First-principles data

## zincblende InP (space group F-43m), diffusion of P-site As via P vacancies, path: the lowest for long-range travel, charge +1
DFT-r2SCAN results
remark: a rival form or path lies close; this method missed its lab check
volume of migration, defined as +∂E_m/∂p: 9.8 Å^3
biaxial strain sensitivity of the activation energy for migration, (001) plane, tension positive, signed minimum over orientations: -149 meV/%
biaxial strain sensitivity of the activation energy for migration, (001) plane, tension positive, signed maximum over orientations: 131 meV/%
min. dE_m/dε over orientations (uniaxial stress ∥ [110], tensile ε > 0): -108 meV/%
max. dE_m/dε over orientations (uniaxial stress ∥ [110], tensile ε > 0): 71 meV/%

## diamond cubic Si (space group Fd-3m), diffusion of Si-site Ga via Si vacancies, path: the lowest for long-range travel, charge 0
DFT-HSE06 results
remark: the same calculation in r2SCAN missed its lab check
volume of migration, defined as +∂E_m/∂p: -10.1 Å^3
biaxial strain sensitivity of the activation energy for migration, (001) plane, tension positive, signed minimum over orientations: 64 meV/%
biaxial strain sensitivity of the activation energy for migration, (001) plane, tension positive, signed maximum over orientations: 85 meV/%
min. dE_m/dε over orientations (uniaxial stress ∥ [110], tensile ε > 0): -43 meV/%
max. dE_m/dε over orientations (uniaxial stress ∥ [110], tensile ε > 0): 122 meV/%

## zincblende AlAs, interstitial P diffusion, path: the lowest for long-range travel, charge +1
DFT-HSE06 results
remark: a rival form or path lies close; a doubtful electronic state; not checked against measurements
volume of migration, defined as +∂E_m/∂p: 0.1 Å^3
biaxial strain sensitivity of the activation energy for migration, (001) plane, tension positive, signed minimum over orientations: -18 meV/%
biaxial strain sensitivity of the activation energy for migration, (001) plane, tension positive, signed maximum over orientations: 8 meV/%
min. dE_m/dε over orientations (uniaxial stress ∥ [110], tensile ε > 0): -67 meV/%
max. dE_m/dε over orientations (uniaxial stress ∥ [110], tensile ε > 0): 49 meV/%

## o-HfO2 (space group Pca2_1), interstitial In diffusion, path: the lowest for long-range travel along one line, charge +1
DFT-HSE06 results
remark: a rival form or path lies close; not checked against measurements
volume of migration, defined as +∂E_m/∂p: 5.1 Å^3
strain derivative of the migration barrier for biaxial strain in the (001) plane (tensile positive): -207 meV/%
strain derivative of the migration barrier for uniaxial stress along [100] (tensile strain positive): -168 meV/%

## ordered Hf0.5Zr0.5O2 (space group Pc), interstitial Ag diffusion, an ordered alloy, path: the lowest for long-range travel along one line, charge +2
DFT-HSE06 results
remark: a rival form or path lies close; not checked against measurements
volume of migration, defined as +∂E_m/∂p: 4.3 Å^3

## Rh (space group Fm-3m), diffusion of Rh-site Pd via Rh vacancies, path: the lowest for long-range travel
RPBE results
remark: a rival form or path lies close; the same calculation in PBEsol missed its lab check
volume of migration, defined as +∂E_m/∂p: 3.1 Å^3
biaxial strain sensitivity of the activation energy for migration, (111) plane, tension positive, signed minimum over orientations: -83 meV/%
biaxial strain sensitivity of the activation energy for migration, (111) plane, tension positive, signed maximum over orientations: -57 meV/%
min. dE_m/dε over orientations (uniaxial stress ∥ [100], tensile ε > 0): -120 meV/%
max. dE_m/dε over orientations (uniaxial stress ∥ [100], tensile ε > 0): 36 meV/%

## 4H-SiC, diffusion of C-site N via C vacancies, path: the lowest for long-range travel within one plane, charge +2
DFT-HSE06 results
remark: a rival form or path lies close; the pair may not be bound; not checked against measurements
volume of migration, defined as +∂E_m/∂p: 3.8 Å^3

## rutile GeO2, interstitial Ru diffusion, path: the lowest for long-range travel along one line, charge +2
DFT-r2SCAN results
remark: a rival form or path lies close; not checked against measurements
volume of migration, defined as +∂E_m/∂p: 4.8 Å^3
strain derivative of the migration barrier for biaxial strain in the (001) plane (tensile positive): 3 meV/%
min. dE_m/dε over orientations (uniaxial stress ∥ [100], tensile ε > 0): -58 meV/%
max. dE_m/dε over orientations (uniaxial stress ∥ [100], tensile ε > 0): 60 meV/%

## quartz (SiO2) (space group P3_221), interstitial Au diffusion, path: the lowest for long-range travel along one line, charge +1
DFT-HSE06 results
remark: a rival form or path lies close; not checked against measurements
volume of migration, defined as +∂E_m/∂p: 4.9 Å^3
strain derivative of the migration barrier for biaxial strain in the (001) plane (tensile positive): -21 meV/%
min. dE_m/dε over orientations (uniaxial stress ∥ [100], tensile ε > 0): -41 meV/%
max. dE_m/dε over orientations (uniaxial stress ∥ [100], tensile ε > 0): 19 meV/%

## fcc Ir, diffusion of Ir-site Sn via Ir vacancies, path: the lowest for long-range travel
DFT-r2SCAN results
remark: the same calculation in PBEsol missed its lab check
volume of migration, defined as +∂E_m/∂p: 3.4 Å^3
biaxial strain sensitivity of the activation energy for migration, (111) plane, tension positive, signed minimum over orientations: -158 meV/%
biaxial strain sensitivity of the activation energy for migration, (111) plane, tension positive, signed maximum over orientations: -92 meV/%
min. dE_m/dε over orientations (uniaxial stress ∥ [100], tensile ε > 0): -176 meV/%
max. dE_m/dε over orientations (uniaxial stress ∥ [100], tensile ε > 0): 35 meV/%

## diamond (C), diffusion of C-site Sn via C vacancies, path: the lowest for long-range travel, charge -2
DFT-HSE06 results
remark: depends on the cell's size; the same calculation in r2SCAN missed its lab check
volume of migration, defined as +∂E_m/∂p: 5.7 Å^3
biaxial strain sensitivity of the activation energy for migration, (001) plane, tension positive, signed minimum over orientations: -501 meV/%
biaxial strain sensitivity of the activation energy for migration, (001) plane, tension positive, signed maximum over orientations: 115 meV/%
min. dE_m/dε over orientations (uniaxial stress ∥ [110], tensile ε > 0): -248 meV/%
max. dE_m/dε over orientations (uniaxial stress ∥ [110], tensile ε > 0): 352 meV/%

## wurtzite AlN, diffusion of Al-site Ge via Al vacancies, path: the lowest for long-range travel within one plane, charge -2
DFT-r2SCAN results
remark: a rival form or path lies close; not checked against measurements
volume of migration, defined as +∂E_m/∂p: -1.4 Å^3
strain derivative of the migration barrier for biaxial strain in the (001) plane (tensile positive): 83 meV/%
min. dE_m/dε over orientations (uniaxial stress ∥ [100], tensile ε > 0): -27 meV/%
max. dE_m/dε over orientations (uniaxial stress ∥ [100], tensile ε > 0): 142 meV/%

## monoclinic ZrO2 (space group P2_1/c), interstitial Cu diffusion, path: the lowest for long-range travel, charge +2
DFT-r2SCAN results
remark: a rival form or path lies close; not checked against measurements
volume of migration, defined as +∂E_m/∂p: 5.4 Å^3

## zincblende GaAs (space group F-43m), interstitial Na diffusion, path: the lowest for long-range travel, charge +1
DFT-r2SCAN results
remark: this method missed its lab check
volume of migration, defined as +∂E_m/∂p: 5.5 Å^3
strain derivative of the migration barrier for biaxial strain in the (001) plane (tensile positive): -29 meV/%
min. dE_m/dε over orientations (uniaxial stress ∥ [110], tensile ε > 0): -43 meV/%
max. dE_m/dε over orientations (uniaxial stress ∥ [110], tensile ε > 0): 15 meV/%

## zincblende Si0.5Ge0.5, interstitial Co diffusion, an ordered alloy, path: the lowest for long-range travel, charge +1
DFT-HSE06 results
remark: a rival form or path lies close; not checked against measurements
volume of migration, defined as +∂E_m/∂p: 4.3 Å^3
biaxial strain sensitivity of the activation energy for migration, (001) plane, tension positive, signed minimum over orientations: -33 meV/%
biaxial strain sensitivity of the activation energy for migration, (001) plane, tension positive, signed maximum over orientations: -28 meV/%
min. dE_m/dε over orientations (uniaxial stress ∥ [110], tensile ε > 0): -23 meV/%
max. dE_m/dε over orientations (uniaxial stress ∥ [110], tensile ε > 0): -3 meV/%

## C54 TiSi2 (space group Fddd), interstitial He diffusion, path: the lowest for long-range travel
DFT-PBEsol results
remark: a rival form or path lies close; not checked against measurements
volume of migration, defined as +∂E_m/∂p: 0.9 Å^3
strain derivative of the migration barrier for biaxial strain in the (001) plane (tensile positive): -13 meV/%
strain derivative of the migration barrier for uniaxial stress along [100] (tensile strain positive): -28 meV/%

## fcc Cu, diffusion of Cu-site Si via Cu vacancies, path: the lowest for long-range travel
DFT-r2SCAN results
remark: a rival form or path lies close; the same calculation in PBEsol missed its lab check
volume of migration, defined as +∂E_m/∂p: 2.0 Å^3
biaxial strain sensitivity of the activation energy for migration, (111) plane, tension positive, signed minimum over orientations: -40 meV/%
biaxial strain sensitivity of the activation energy for migration, (111) plane, tension positive, signed maximum over orientations: -14 meV/%
min. dE_m/dε over orientations (uniaxial stress ∥ [100], tensile ε > 0): -54 meV/%
max. dE_m/dε over orientations (uniaxial stress ∥ [100], tensile ε > 0): 22 meV/%

## body-centered cubic Nb, diffusion of Nb-site Cu via Nb vacancies, path: the lowest for long-range travel
DFT-PBEsol results
remark: an unconfirmed saddle; this method missed its lab check
volume of migration, defined as +∂E_m/∂p: 2.1 Å^3

## Ag (space group Fm-3m), H migration by the interstitial mechanism, path: the lowest for long-range travel
DFT-r2SCAN results
remark: a rival form or path lies close; the same calculation in PBEsol missed its lab check
volume of migration, defined as +∂E_m/∂p: 2.0 Å^3
biaxial strain sensitivity of the activation energy for migration, (111) plane, tension positive, signed minimum over orientations: -30 meV/%
biaxial strain sensitivity of the activation energy for migration, (111) plane, tension positive, signed maximum over orientations: -9 meV/%
strain derivative of the migration barrier for uniaxial stress along [100] (tensile strain positive): -2 meV/%

## wurtzite GaN (space group P6_3mc), diffusion of Ga-site Mg via Ga vacancies, path: the lowest for long-range travel within one plane, charge -4
DFT-PBEsol results
remark: the pair may not be bound; a rival form or path lies close; not checked against measurements
volume of migration, defined as +∂E_m/∂p: -2.4 Å^3
strain derivative of the migration barrier for biaxial strain in the (001) plane (tensile positive): 53 meV/%
min. dE_m/dε over orientations (uniaxial stress ∥ [100], tensile ε > 0): -49 meV/%
max. dE_m/dε over orientations (uniaxial stress ∥ [100], tensile ε > 0): 117 meV/%

## bixbyite In2O3 (space group Ia-3), diffusion of In-site Ca via In vacancies, path: the lowest for long-range travel, charge -4
DFT-HSE06 results
remark: the pair may not be bound; a rival form or path lies close; not checked against measurements
volume of migration, defined as +∂E_m/∂p: -0.2 Å^3
biaxial strain sensitivity of the activation energy for migration, (001) plane, tension positive, signed minimum over orientations: -70 meV/%
biaxial strain sensitivity of the activation energy for migration, (001) plane, tension positive, signed maximum over orientations: 103 meV/%
min. dE_m/dε over orientations (uniaxial stress ∥ [110], tensile ε > 0): -32 meV/%
max. dE_m/dε over orientations (uniaxial stress ∥ [110], tensile ε > 0): 102 meV/%

## Ni (space group Fm-3m), Ni vacancy diffusion, path: a nearest-neighbour hop
RPBE results
remark: this method missed its lab check
volume of migration, defined as +∂E_m/∂p: 1.9 Å^3
strain derivative of the migration barrier for biaxial strain in the (111) plane (tensile positive): -31 meV/%
min. dE_m/dε over orientations (uniaxial stress ∥ [100], tensile ε > 0): -76 meV/%
max. dE_m/dε over orientations (uniaxial stress ∥ [100], tensile ε > 0): 29 meV/%

## C-type Y2O3, interstitial Na diffusion, path: the lowest for long-range travel, charge +1
DFT-PBEsol results
remark: a rival form or path lies close; not checked against measurements
volume of migration, defined as +∂E_m/∂p: 3.6 Å^3
biaxial strain sensitivity of the activation energy for migration, (001) plane, tension positive, signed minimum over orientations: -50 meV/%
biaxial strain sensitivity of the activation energy for migration, (001) plane, tension positive, signed maximum over orientations: -10 meV/%
min. dE_m/dε over orientations (uniaxial stress ∥ [110], tensile ε > 0): -59 meV/%
max. dE_m/dε over orientations (uniaxial stress ∥ [110], tensile ε > 0): 38 meV/%

## Pt (space group Fm-3m), Mg migration by the vacancy mechanism, path: the lowest for long-range travel, on Pt's site, paired with a vacancy of Pt
RPBE results
remark: a rival form or path lies close; the same calculation in PBEsol missed its lab check
volume of migration, defined as +∂E_m/∂p: 3.5 Å^3
biaxial strain sensitivity of the activation energy for migration, (111) plane, tension positive, signed minimum over orientations: -67 meV/%
biaxial strain sensitivity of the activation energy for migration, (111) plane, tension positive, signed maximum over orientations: -8 meV/%
min. dE_m/dε over orientations (uniaxial stress ∥ [100], tensile ε > 0): -89 meV/%
max. dE_m/dε over orientations (uniaxial stress ∥ [100], tensile ε > 0): 40 meV/%

## beta-Ga2O3 (space group C2/m), Zr migration by the vacancy mechanism, path: the lowest for long-range travel along one line, on Ga's site, paired with a vacancy of Ga, charge -2
DFT-r2SCAN results
remark: depends on the cell's size; a rival form or path lies close; not checked against measurements
volume of migration, defined as +∂E_m/∂p: 1.1 Å^3
strain derivative of the migration barrier for biaxial strain in the (001) plane (tensile positive): 137 meV/%
strain derivative of the migration barrier for uniaxial stress along [100] (tensile strain positive): 97 meV/%

## rocksalt TiN, diffusion of N-site O via N vacancies, path: the lowest for long-range travel
DFT-PBEsol results
remark: a rival form or path lies close; not checked against measurements
volume of migration, defined as +∂E_m/∂p: 5.9 Å^3
biaxial strain sensitivity of the activation energy for migration, (001) plane, tension positive, signed minimum over orientations: -244 meV/%
biaxial strain sensitivity of the activation energy for migration, (001) plane, tension positive, signed maximum over orientations: -131 meV/%
min. dE_m/dε over orientations (uniaxial stress ∥ [100], tensile ε > 0): -113 meV/%
max. dE_m/dε over orientations (uniaxial stress ∥ [100], tensile ε > 0): -19 meV/%

## cassiterite (SnO2), diffusion of O-site Cl via O vacancies, path: the lowest for long-range travel, charge +3
DFT-r2SCAN results
remark: a rival form or path lies close; not checked against measurements
volume of migration, defined as +∂E_m/∂p: 0.4 Å^3
strain derivative of the migration barrier for biaxial strain in the (001) plane (tensile positive): 39 meV/%
min. dE_m/dε over orientations (uniaxial stress ∥ [100], tensile ε > 0): -13 meV/%
max. dE_m/dε over orientations (uniaxial stress ∥ [100], tensile ε > 0): 29 meV/%

## fluorite-type CoSi2 (space group Fm-3m), diffusion of Co-site Cu via Co vacancies, path: the lowest for long-range travel
RPBE results
remark: a rival form or path lies close; not checked against measurements
volume of migration, defined as +∂E_m/∂p: 4.9 Å^3
biaxial strain sensitivity of the activation energy for migration, (001) plane, tension positive, signed minimum over orientations: -68 meV/%
biaxial strain sensitivity of the activation energy for migration, (001) plane, tension positive, signed maximum over orientations: -8 meV/%
min. dE_m/dε over orientations (uniaxial stress ∥ [100], tensile ε > 0): -32 meV/%
max. dE_m/dε over orientations (uniaxial stress ∥ [100], tensile ε > 0): 5 meV/%

## alpha-Ge, interstitial Ta diffusion, path: the lowest for long-range travel, charge +1
DFT-PBEsol results
remark: the same calculation in r2SCAN missed its lab check
volume of migration, defined as +∂E_m/∂p: 16.3 Å^3
biaxial strain sensitivity of the activation energy for migration, (001) plane, tension positive, signed minimum over orientations: -109 meV/%
biaxial strain sensitivity of the activation energy for migration, (001) plane, tension positive, signed maximum over orientations: -66 meV/%
min. dE_m/dε over orientations (uniaxial stress ∥ [110], tensile ε > 0): -99 meV/%
max. dE_m/dε over orientations (uniaxial stress ∥ [110], tensile ε > 0): -6 meV/%

## beta-Si3N4, interstitial S diffusion, path: the lowest for long-range travel along one line, charge -2
DFT-PBEsol results
remark: a rival form or path lies close; not checked against measurements
volume of migration, defined as +∂E_m/∂p: -0.1 Å^3
strain derivative of the migration barrier for biaxial strain in the (001) plane (tensile positive): -1 meV/%
min. dE_m/dε over orientations (uniaxial stress ∥ [100], tensile ε > 0): -31 meV/%
max. dE_m/dε over orientations (uniaxial stress ∥ [100], tensile ε > 0): 26 meV/%

## A-type La2O3, diffusion of La-site In via La vacancies, path: the lowest for long-range travel within one plane, charge -3
DFT-r2SCAN results
remark: a rival form or path lies close; not checked against measurements
volume of migration, defined as +∂E_m/∂p: 1.5 Å^3
strain derivative of the migration barrier for biaxial strain in the (001) plane (tensile positive): 114 meV/%
min. dE_m/dε over orientations (uniaxial stress ∥ [100], tensile ε > 0): -22 meV/%
max. dE_m/dε over orientations (uniaxial stress ∥ [100], tensile ε > 0): 90 meV/%

## MnP-type NiSi (space group Pnma), Cr migration by the vacancy mechanism, path: the lowest for long-range travel along one line, on Ni's site, paired with a vacancy of Ni
DFT-r2SCAN results
remark: a rival form or path lies close; not checked against measurements
volume of migration, defined as +∂E_m/∂p: 3.2 Å^3
strain derivative of the migration barrier for biaxial strain in the (001) plane (tensile positive): -197 meV/%
strain derivative of the migration barrier for uniaxial stress along [100] (tensile strain positive): -140 meV/%